Computed values

structurally amorphous Ti$_{36}$Al$_{54}$C$_{10}$ (melt-quenched) was studied in DFT (PBEsol) (remark: some light atoms bonded to each other; a learned potential made the glass), where its closest C···C contact equals 1.42 Å, its shortest d(C–Ti) equals 1.99 Å, its shortest d(C–Al) equals 1.95 Å, its closest Ti···Ti contact equals 2.54 Å, its shortest d(Ti–Al) equals 2.50 Å and its closest Al···Al contact equals 2.45 Å.
amorphous Ta54Si36C10 (melt-quenched) was studied in DFT (PBEsol) (remark: a learned potential made the glass), where its closest C···C contact equals 2.51 Å, its shortest d(C–Si) equals 1.89 Å, its shortest d(C–Ta) equals 2.03 Å, its closest Si···Si contact equals 2.29 Å, its shortest d(Si–Ta) equals 2.40 Å and its closest Ta···Ta contact equals 2.62 Å.
Randomly located carbon interstitial defects (C_i) in tungsten in Im$\bar{3}$m (3.0 per 100 lattice sites) was studied in DFT (PBEsol), where its d$_{min}$(C–C) equals 3.68 Å, its minimum interatomic distance r$_{min}$ for C-W pairs equals 1.94 Å and its d$_{min}$(W–W) equals 2.53 Å.
Within DFT (PBEsol), randomly placed C atoms on Si sites in CoSi in P213 (6.2 per 100 lattice sites, or 12% of the Si sites) is found to have a d$_{min}$(C–C) of 2.71 Å, a minimum interatomic distance r$_{min}$ for C-Si pairs of 2.37 Å, a minimum interatomic distance r$_{min}$ for C-Co pairs of 1.88 Å, a d$_{min}$(Si–Si) of 2.57 Å, a minimum interatomic distance r$_{min}$ for Si-Co pairs of 2.18 Å and a d$_{min}$(Co–Co) of 2.37 Å.